First-principles data

We ran r2SCAN+rVV10 on the polar Pca2₁ phase of Hf₀.₅Zr₀.₅O₂ with 3.12 cat.% Te (fully relaxed Zr₁₆Hf₁₅TeO₆₄ supercell, one special quasi-random structure) (remark: not checked against measurements) and found that its mean optical dielectric constant is 4.98.
When tetragonal (P42/nmc) Hf0.5Zr0.5O2 with S on 3.12% of the anion sites (fully relaxed Hf₁₆Zr₁₆O₆₂S₂ supercell, one special quasi-random structure) is calculated with DFT (LDA) (remark: not checked against measurements; the tetragonal cell is distorted, and is tetragonal only on average; the cell is held, and may deform if free), the mean optical dielectric constant is 5.57.
When the tetragonal polymorph of ZrO₂ (P42/nmc) with silicon replacing 6.25% of the host cations (epitaxial constraint: polar phase (001), biaxial strain +1%, orientation of lowest energy for this phase, 1 SQS, Zr₃₀Si₂O₆₄) is calculated with DFT-r2SCAN (remark: not checked against measurements; the tetragonal cell is distorted, and is tetragonal only on average), the mean optical dielectric constant is 4.87.
We ran r2SCAN+rVV10 on La-doped tetragonal (P42/nmc) ZrO₂ with La on 6.25% of cation sites and compensating vacancies on 1.56% of O sites (epitaxial constraint: polar phase (111), biaxial strain +2%, orientation of lowest energy for this phase, 1 SQS, Zr₃₀La₂O₆₃) (remark: not checked against measurements; the tetragonal cell is distorted, and is tetragonal only on average) and found that its mean optical dielectric constant is 5.00.
When Al-doped tetragonal (P42/nmc) HfO₂ with Al on 6.25% of cation sites and compensating vacancies on 1.56% of O sites (epitaxial constraint: polar phase (001), biaxial strain 0%, orientation of lowest energy for this phase, 1 SQS, Hf₃₀Al₂O₆₃) is calculated with DFT (LDA) (remark: not checked against measurements; the tetragonal cell is distorted, and is tetragonal only on average), the mean optical dielectric constant is 5.03.
When aluminum and tungsten co-doped tetragonal-phase ZrO₂ (P42/nmc), at 12.5% and 6.25% of cation sites, respectively (fully relaxed Zr₂₆Al₄W₂O₆₄ supercell, one special quasi-random structure) is calculated with r2SCAN+rVV10 (remark: not checked against measurements; the tetragonal cell is distorted, and is tetragonal only on average), the mean optical dielectric constant is 4.94.
When the tetragonal polymorph of ZrO₂ (P42/nmc) with cerium replacing 6.25% of the host cations (epitaxial constraint: polar phase (001), biaxial strain -3%, orientation of lowest energy for this phase, 1 SQS, Zr₃₀Ce₂O₆₄) is calculated with DFT-r2SCAN (remark: not checked against measurements), the mean optical dielectric constant is 5.19.
When m-phase Hf₀.₅Zr₀.₅O₂ (P21/c) containing aluminum at 3.12% and tantalum at 3.12% of all cations (fully relaxed Hf₁₅Zr₁₅AlTaO₆₄ supercell, one special quasi-random structure) is calculated with DFT (LDA) (remark: not checked against measurements), the mean optical dielectric constant is 5.14.
We ran DFT-r2SCAN on monoclinic HfO₂ in P21/c symmetry with an Zr fraction of 50% on the cation sites, dopants occupying neighbouring cation planes in turn, the planes normal to c of the polar phase (Hf₁₆Zr₁₆O₆₄ supercell, zero stress) (remark: not checked against measurements) and found that its mean optical dielectric constant is 4.70.
When monoclinic (P21/c) ZrO2 with Al on 12.5% of the cation sites, Ti on 6.25% of the cation sites and compensating vacancies on 3.12% of the O sites (stress-free, one quasi-random Zr26Al4Ti2O62 cell) is calculated with DFT-HSE06 (remark: not checked against measurements), the mean optical dielectric constant is 4.33.
When Cd-substituted polar orthorhombic ZrO₂ with Cd on 6.25% of cation sites and 3.12% of the O sites vacant to compensate it (fully relaxed Zr₃₀Cd₂O₆₂ supercell, one special quasi-random structure) is calculated with DFT-r2SCAN (remark: not checked against measurements), the mean optical dielectric constant is 4.97.
When cation-anion co-doped m-Hf₀.₅Zr₀.₅O₂ (P21/c), La on 3.12% of cation sites, F on 1.56% of anion sites (fully relaxed Zr₁₆Hf₁₅LaO₆₃F supercell, one special quasi-random structure) is calculated with DFT-HSE06 (remark: not checked against measurements), the mean optical dielectric constant is 4.36.
We ran DFT (LDA) on Sc-doped tetragonal (P42/nmc) Hf₀.₅Zr₀.₅O₂ with Sc on 12.5% of cation sites and compensating vacancies on 3.12% of O sites (fully relaxed Hf₁₄Zr₁₄Sc₄O₆₂ supercell, one special quasi-random structure) (remark: not checked against measurements) and found that its mean optical dielectric constant is 5.34.
When the polar Pca2₁ phase of HfO₂ with 3.12 cat.% Ce (fully relaxed Hf₃₁CeO₆₄ supercell, one special quasi-random structure) is calculated with DFT (LDA) (remark: not checked against measurements), the mean optical dielectric constant is 5.25.
We ran r2SCAN+rVV10 on Pb-doped tetragonal (P42/nmc) HfO₂ with Pb on 9.38% of cation sites and compensating vacancies on 4.69% of O sites (fully relaxed Hf₂₉Pb₃O₆₁ supercell, one special quasi-random structure) (remark: not checked against measurements; the tetragonal cell is distorted, and is tetragonal only on average) and found that its mean optical dielectric constant is 4.90.
We ran r2SCAN+rVV10 on La-doped tetragonal (P42/nmc) Hf₀.₅Zr₀.₅O₂ with La on 12.5% of cation sites and compensating vacancies on 3.12% of O sites (epitaxial constraint: polar phase (001), biaxial strain 0%, orientation of lowest energy for this phase, 1 SQS, Hf₁₄Zr₁₄La₄O₆₂) (remark: not checked against measurements; the tetragonal cell is distorted, and is tetragonal only on average) and found that its mean optical dielectric constant is 4.83.
When monoclinic Hf₀.₅Zr₀.₅O₂ (P21/c) alloyed with Te at 6.25% of the metal sites (fully relaxed Hf₁₅Zr₁₅Te₂O₆₄ supercell, one special quasi-random structure) is calculated with DFT-HSE06 (remark: not checked against measurements), the mean optical dielectric constant is 4.48.
When Gd-doped tetragonal (P42/nmc) Hf₀.₅Zr₀.₅O₂ with Gd on 12.5% of cation sites and compensating vacancies on 3.12% of O sites (epitaxial constraint: polar phase (111), biaxial strain +2%, orientation of lowest energy for this phase, 1 SQS, Hf₁₄Zr₁₄Gd₄O₆₂) is calculated with DFT-PBEsol (remark: not checked against measurements; the tetragonal cell is distorted, and is tetragonal only on average), the mean optical dielectric constant is 5.19.
We ran r2SCAN+rVV10 on polar orthorhombic (Pca21) HfO2 with V on 12.5% of the cation sites and compensating vacancies on 3.12% of the cation sites (stress-free, one quasi-random Hf27V4O64 cell) (remark: not checked against measurements) and found that its mean optical dielectric constant is 5.04.
When monoclinic (P21/c) ZrO2 with Se on 6.25% of the anion sites (Zr₃₂O₆₀Se₄ supercell, zero stress) is calculated with DFT-PBEsol (remark: not checked against measurements), the mean optical dielectric constant is 6.20.
When monoclinic (P21/c) Hf0.5Zr0.5O2 with Lu on 12.5% of the cation sites and compensating vacancies on 3.12% of the O sites (stress-free, one quasi-random Hf14Zr14Lu4O62 cell) is calculated with DFT-PBEsol (remark: not checked against measurements), the mean optical dielectric constant is 4.95.
When Ca-doped m-ZrO₂ (P21/c), 6.25 cat% Ca, with 3.12% compensating O vacancies (fully relaxed Zr₃₀Ca₂O₆₂ supercell, one special quasi-random structure) is calculated with r2SCAN+rVV10 (remark: not checked against measurements), the mean optical dielectric constant is 4.73.
We ran DFT (LDA) on polar orthorhombic (Pca21) HfO2 with Y on 12.5% of the cation sites and compensating vacancies on 3.12% of the O sites, with the dopants filling adjacent cation planes in turn, normal to the polar phase's c axis (stress-free, Hf28Y4O62 cell) (remark: not checked against measurements; a more distorted form of the stress-free polar phase is lower) and found that its mean optical dielectric constant is 5.02.
When m-phase HfO₂ (P21/c) containing scandium at 6.25% and niobium at 6.25% of all cations (fully relaxed Hf₂₈Sc₂Nb₂O₆₄ supercell, one special quasi-random structure) is calculated with DFT-HSE06 (remark: not checked against measurements), the mean optical dielectric constant is 4.35.